## [Al(C₅HF₆O₂)(H₂O)₄]2+ in water, octahedral, singlet, ligand bound by 2 carbonyl O; ligand, in any protonation state: hexafluoroacetylacetonate
ωB97M-V/SMD//B3LYP-D4 with no outer waters results
lowest Wiberg bond order from Al to the ligand's carbonyl O: 0.40
highest Wiberg bond order from Al to the ligand's carbonyl O: 0.41
smallest WBI between Al and a coordinated water molecule: 0.36
Al–H₂O Wiberg bond order (highest value): 0.37

## aqueous [Al(C5H7O2)(H2O)4]²⁺, octahedral, singlet, ligand bound by 2 carbonyl O; ligand, in any protonation state: acetylacetonate
ωB97M-V/SMD//B3LYP-D4 with no outer waters results
lowest Wiberg bond order from Al to the ligand's carbonyl O: 0.44
highest Wiberg bond order from Al to the ligand's carbonyl O: 0.45
smallest WBI between Al and a coordinated water molecule: 0.35
Al–H₂O Wiberg bond order (highest value): 0.36